According to DFT-LDA, Sc4InN5 in Immm (+2.4% uniaxial strain along [001], other dimensions held) has a me* of 0.29 m0.
At the DFT (PBEsol) level, AlBNP in P3m1 (-3% biaxial strain in the (0001) plane, other dimensions held) shows a me* of 0.40 m0.
According to DFT (PBE), Zn4GeSiO8 in P3m1 has a me* of 0.28 m0.
At the DFT (PBEsol) level, Zn6S2SeTe3 in Cm shows a me* of 0.11 m0.
At the DFT (r2SCAN) level, LuScTa2O8 in P2 shows a me* of 1.74 m0.
At the DFT (PBE) level, Mg5STe4 in I4/mmm shows a me* of 0.24 m0.
At the DFT-LDA level, Sb2SSeTe in R3m (+1.5% isotropic strain within the (0001) plane) shows a me* of 0.21 m0.
At the optB88-vdW level, Sc2AlN3 in Immm (+1% isotropic strain within the (001) plane) (remark: doubtful) shows a me* of 0.33 m0.
As measured, unstrained WO3 (P21/c) has an electron mass of 0.9 m_e (298 K, approximate value). At the DFT (PBEsol) level, tetragonal WO3 in P4/ncc (+2.4% biaxial strain in the (001) plane) (remark: doubtful) shows a me* of 0.24 m0.
According to GLLB-SC, YScO3 (yttrium orthoscandate) in P63/mmc has a me* of 1.01 m0.
According to DFT-LDA, Li7TaO6 in R3 (+4.5% axial strain in the [0001] direction) has a me* of 2.04 m0.
At the DFT (PBEsol) level, In2GaAlO6 in P-6m2 (at 4 GPa) shows a me* of 0.25 m0.
At the DFT-LDA level, MgCu2SiSe4 in Pmn21 (-3% axial strain in the [100] direction) shows a me* of 0.11 m0.
At the rev-vdW-DF2 level, H2SeO3 in P1 shows a me* of 1.18 m0.
At the DFT (PBEsol) level, MgZnO2 in Cm (+2% biaxial strain in the (100) plane) shows a me* of 0.26 m0.
According to PBE+U, GeTi3O8 in Pmmm (lattice fixed to that of GeSn3O8) has a me* of 0.36 m0.
At the r2SCAN+D3(BJ) level, B6N5P in P-6m2 shows a me* of 0.09 m0.
According to WC, hexagonal La2O3 in P-3m1 (-2% biaxial strain in the (0001) plane) has a me* of 1.27 m0.
According to DFT-LDA, Sr2SnZrS2O4 in I4/m has a me* of 0.38 m0.
According to optB88-vdW, CsRbClI in P4mm (-2.4% isotropic strain within the (001) plane) has a me* of 0.38 m0.
At the DFT (PBEsol) level, B3ScAl2N6 in P31m shows a me* of 0.82 m0.
At the DFT (PBEsol) level, a free-standing 2D crystal of ScTeCl (uniaxial strain εxx = -1%, x ∥ shortest lattice vector) shows a me* of 0.89 m0.
At the mBJ level, InScO3 in Cm shows a me* of 0.54 m0.
At the PBE+D3(BJ) level, ZnSnO2 in P4mm (remark: doubtful) shows a me* of 0.32 m0.
At the DFT (r2SCAN) level, In3GaSe3S in P3m1 shows a me* of 0.12 m0.
At the PBEsol+SOC level, a free-standing 2D crystal of ScSbS3 shows a me* of 0.29 m0.
At the DFT (PBE) level, In4Al2P5As in Pm (lattice fixed to that of In4Ga2P5As) shows a me* of 0.08 m0.
At the rSCAN level, wolframite-type scandium orthoniobate shows a me* of 1.68 m0.
At the DFT (r2SCAN) level, SrPbTi2O6 in P4/mmm (remark: doubtful) shows a me* of 0.67 m0.
At the vdW-DF-cx level, CsLiMoS4 in F-43m shows a me* of 3.13 m0.
At the PBE+rVV10L level, HfPtS4 in P2/m shows a me* of 0.46 m0.
At the DFT (PBE) level, LuBiAl2O6 in R3 (+2.4% biaxial strain in the (0001) plane, other dimensions held) shows a me* of 0.48 m0.